Calculated properties

When the La(Ta) defect in Ta4N5 (space group I4/m) (rich limits set by the pure elements or spontaneous vacancies, ignoring other compounds) is calculated with RPBE on r2SCAN geometries (remark: not checked against measurements), the solution energy (Ta-rich, La from bulk La) is 2.25 eV and the solution energy (N-rich, La from bulk La) is 0.49 eV.

When the Mn(V) defect in divanadium nitride (V2N) (space group P-31m) is calculated with r2SCAN meta-GGA (remark: not checked against measurements), the solution energy (against bulk Mn and bulk V) is 1.22 eV.

We ran r2SCAN meta-GGA on Sb on C's site in TiC (space group Fm-3m) (rich limits set by the pure elements or spontaneous vacancies, ignoring other compounds) (remark: not checked against measurements) and found that its solution energy (Ti-rich, Sb from bulk Sb) is 5.90 eV and its solution energy (C-rich, Sb from bulk Sb) is 6.70 eV.

When La on Si's site in Pd2Si (space group P-62m) (the lowest of the inequivalent sites) is calculated with PBEsol on r2SCAN geometries (remark: not checked against measurements), the solution energy (against bulk La and bulk Si) is 1.28 eV.

When the Au(i) defect in zirconium carbide (ZrC) (space group Fm-3m) is calculated with optB86b-vdW on r2SCAN geometries (remark: not checked against measurements; it pushes an atom of C off its site), the solution energy (against bulk Au) is 6.68 eV.

We ran r2SCAN meta-GGA on P bound to the Ni vacancy in trinickel silicide (Ni3Si) (space group Pm-3m) (P next to 11 Ni and 1 Si, one Si atom moved from its own site to a site of Ni, including the vacancy's formation, P taken from PH3 with release of H2, removed Ni referred to the pure element) (remark: not checked against measurements) and found that its solution energy (without zero-point energy) is 0.42 eV and its solution energy (with zero-point energy) is 0.22 eV.

We ran r2SCAN meta-GGA on the Re(Ir) defect in iridium oxide (IrO2) (space group P42/mnm) (remark: not checked against measurements) and found that its solution energy (against bulk Re and bulk Ir) is -1.98 eV.